Computed values

A (10-10) slab of Cu-Al compound Cu$_{3}$Al (No. 194) (d$_{slab}$ = 8.9 Å) was studied in r²SCAN, where its density of states within about 0.2 eV of the Fermi energy equals 0.287 states/eV per atom. The (010) surface of TaMn2Co3 (Cmmm) (18.5 Å film) was studied in GGA-PBEsol, where its density of states within about 0.2 eV of the Fermi energy equals 0.609 states/eV per atom, its electron spin polarization in an energy window around E$_{F}$ equals 23.31 % and its largest atomic spin magnetic moment equals 3.474 μ_B. Within GAM, the Rh-Cu-In compound RhCu$_{2}$In (No. 119) is found to have a density of states within about 0.2 eV of the Fermi energy of 0.346 states/eV per atom and a mean magnitude of the group velocity on the Fermi surface of 7.393 10⁵ m/s. The (010) surface of MgRuIn2 (Cmcm) (10.5 Å film) was studied in r²SCAN, where its density of states within about 0.2 eV of the Fermi energy equals 0.355 states/eV per atom. A (100) slab of Y-Rh-Sn compound Y$_{2}$RhSn (No. 11) (d$_{slab}$ = 11.6 Å) was studied in GGA-PBEsol, where its density of states within about 0.2 eV of the Fermi energy equals 0.739 states/eV per atom. Within LDA, the (010) surface of Sc2ZrCoCu2Al3 (Amm2) (17.0 Å film) is found to have a density of states within about 0.2 eV of the Fermi energy of 0.936 states/eV per atom. Within r²SCAN, a (11-20) slab of Ca-Sn compound CaSn$_{2}$ (No. 166) (d$_{slab}$ = 8.8 Å) is found to have a density of states within about 0.2 eV of the Fermi energy of 0.625 states/eV per atom. A (11-20) slab of La$_{2}$CoNiO$_{6}$ (lanthanum cobalt nickel oxide) (No. 148) (d$_{slab}$ = 8.1 Å) was studied in r²SCAN, where its density of states within about 0.2 eV of the Fermi energy equals 0.195 states/eV per atom and its largest atomic spin magnetic moment equals 2.345 μ_B.